First-principles data

[r2SCAN+rVV10] planar-constrained layered hexagonal phase of Al₀.₆₇Sc₀.₃₃N with 4.17% of the cations replaced by Ca and 4.17% of the anions by O, unstressed, disorder represented by a single Al₃₀Sc₁₆Ca₂N₄₆O₂ quasirandom cell: CN_eff(Al) = 4.4, average length of bonds to Al = 1.974 Å, CN_eff(Sc) = 4.8, average length of bonds to Sc = 2.110 Å, CN_eff(Ca) = 4.9, average length of bonds to Ca = 2.236 Å
[HSE] β1-trinickel silicide, structure optimized with r2SCAN: mean Fermi velocity vF = 2.34 ×10⁵ m/s
[optB88-vdW//rev-vdW-DF2] N₂H₄* → 2 NH₂* on NH-precovered Ru(0001) (9.8 NH/nm²), supercell area of 1.02 nm² (remark: the same calculation in rev-vdW-DF2 missed its lab check on clean surfaces' barriers; the layer rearranges into a higher form than its reference, and a lower one may exist; the barrier may be too high, as the path starts above the reactants' lowest state): activation barrier relative to the adsorbed reactant = 0.53 eV, reverse activation energy relative to the separately adsorbed products = 1.56 eV
[DD-PBE0] N on O's site in amorphous InGaZnO4 of low density (4.75 g/cm³), at an O site originally bonded to Ga at 1.83 Å, Ga at 1.85 Å, Zn at 1.90 Å (remark: a learned potential made the glass; not checked against measurements, and a related check on crystals missed; a single hole may be bound too weakly; one site in one model; includes a lasting rearrangement of the glass): effective electron correlation energy (U) = 1.32 eV
[one-shot HSE06 on r2SCAN+rVV10 orbitals and geometries] (100)-cut slab of θ-Al₂O₃ (C2/m) with 6 cationic layers and vacuum on both sides, hkl for a 11.8 × 2.9 × 5.6 Å cell, 2×1 in-plane cell, +1 NH₃ per face per 33 Å² (remark: not checked against measurements; sensitive to the arrangement of H): Δ(E_vac − E_VBM) relative to the bare film (bulk VBM, mean of the two faces) = -2.68 eV
[ωB97M-V//ωB97X-D3(BJ)] the gas-phase dissociation TaMeCl3⁺ → TaMeCl2⁺ + Cl (remark: not checked against measurements): ΔE of dissociation at 0 K = 4.90 eV
[scalar-relativistic PBE0] single gas-phase pair of neutral Cl and Ba atoms, lowest state found, referenced to the free atoms (remark: not checked against measurements): interatomic potential at 0.6 Å = 957.1 eV, interatomic potential at 0.7 Å = 579.1 eV, interatomic potential at 0.8 Å = 376.5 eV, interatomic potential at 0.9 Å = 255.0 eV, interatomic potential at 1 Å = 175.7 eV, interatomic potential at 1.1 Å = 121.5 eV
[transition-state theory on ωB97M-V//r2SCAN+rVV10] amorphous SiO₂ surface with an OH density of 4.1 nm⁻², reaction [C4H9O3P]H* + Hf(NMe2)4 → [C4H9O3P]Hf(NMe2)3* + HNMe2 (Hf(NMe2)4 = tetrakis(dimethylamido)hafnium) at a full inhibitor layer of butylphosphonic acid (bound by BuPO3H2 + OH* → PC4H10O3* + H2O; 3.4 per nm²), less one molecule per cell,, 1.45 nm² slab cell, gas phase at 10 Pa (remark: not checked against measurements; an upper limit; one patch of a glass that a learned potential made; the slab has a lower form; with estimated vibrations): log10 of the reaction probability per impingement at T = 250 °C = 0.0
[PBEsol ΔSCF on HSE06 geometries] m-HfO₂(001)/a-SiO₂ heterostructure, Hf atom (bonded to 5 O at 2.05 to 2.23 Å and 1 Si at 2.75 Å; 2.0 Å from the defect's centre; 1.2 Å into the monoclinic HfO2 from the interface) at an O vacancy (charge -1; spin moment 1 μB; 0.5 Å into the monoclinic HfO2 from the interface) in a stack (remark: atoms' shifts narrowly missed their lab check; one small model of the interface; the frozen core made Hf's shifts 21% too large in test molecules): initial-state contribution to the Hf 4f core-level shift relative to the same atom without the defect = -1.03 eV, final-state contribution to the Hf 4f core-level shift relative to the same atom without the defect = -0.64 eV
[rev-vdW-DF2//r2SCAN+rVV10] amorphous TiO₂ surface with an OH density of 4.1 nm⁻², MoCl5 adsorbed on a full inhibitor layer of trimethoxy(propyl)silane (bound by Si(nPr)(OMe)3 + H* → SiC5H13O2* + CH4O; 2.0 per nm²), less one molecule per cell,, surface cell area 1.46 nm² (remark: not checked against measurements; one patch of a glass that a learned potential made): molecular E_ads, negative for exothermic adsorption = -1.32 eV
[LDA] polar Pca2₁ HfO₂ with cation-site fractions of 12.5% Al and 12.5% Nb, zero external stress, one Hf₂₄Al₄Nb₄O₆₄ SQS supercell, one domain, index 1 for the long axis and 3 for the polar axis, pointing along P relative to fluorite (remark: not checked against measurements): piezoelectric constant e33 = -1.56 C m⁻², piezoelectric constant e31 = -2.45 C m⁻², piezoelectric constant e32 = -1.63 C m⁻², piezoelectric constant e15 = -0.33 C m⁻², piezoelectric constant e24 = 0.90 C m⁻²
[r2SCAN + SOC] Li₂MgPb [#225], structure optimized with r2SCAN: ballistic conductance per unit area across the (001) plane = 0.338 ×10¹⁵ S/m², ballistic conductance per unit area across the (110) plane = 0.380 ×10¹⁵ S/m², ballistic conductance per unit area across the (111) plane = 0.393 ×10¹⁵ S/m²
[PBE0-D3(BJ)//ωB97X-D3(BJ)] gaseous ZrMeCl3, name: trichloro(methyl)zirconium (remark: not checked against measurements): vertical IP = 10.43 eV, adiabatic ionization energy (AIE) = 9.52 eV, vertical electron affinity (VEA) = 0.67 eV, electron affinity E(optimized neutral) − E(optimized anion) = 1.18 eV, negative-ion vertical detachment energy = 1.82 eV
[r²SCAN] an interstitial O2 molecule in amorphous In-Ga-Zn oxide (In:Ga:Zn = 2:1:1), charge -2, as a peroxide ion, with O bonded to Ga at 2.13 Å, In at 2.26 Å, In at 2.36 Å, and O bonded to Zn at 2.14 Å, Ga at 2.17 Å, In at 2.34 Å (remark: a learned potential made the glass): interatomic distance in the O–O bond = 1.475 Å, highest harmonic wavenumber of the defect with the host atoms frozen = 889 1/cm, average net Bader charge on that O = -0.72 e
[optB88-vdW//rev-vdW-DF2] SiBr₃CH₃ adspecies on the Si termination of tetragonal MoSi₂(112) (remark: the same calculation in rev-vdW-DF2 missed its lab check on binding energies): free energy of adsorption with harmonic vibrational contributions at 200 °C and 10 Pa = 0.65 eV, free energy of adsorption with harmonic vibrational contributions at 300 °C and 10 Pa = 0.91 eV, free energy of adsorption with harmonic vibrational contributions at 400 °C and 10 Pa = 1.16 eV
[binary-encounter-Bethe (BEB) theory on Hartree-Fock orbitals with an ωB97M-V threshold] gaseous Al(allyl)3, name: tris(allyl)aluminium (remark: not checked against measurements): electron-impact total ionization cross section (TICS) at 10 eV = 0.680 Å², electron-impact total ionization cross section (TICS) at 12 eV = 1.86 Å², electron-impact total ionization cross section (TICS) at 15 eV = 4.31 Å², electron-impact total ionization cross section (TICS) at 20 eV = 9.68 Å², electron-impact total ionization cross section (TICS) at 30 eV = 17.6 Å², electron-impact total ionization cross section (TICS) at 50 eV = 24.0 Å²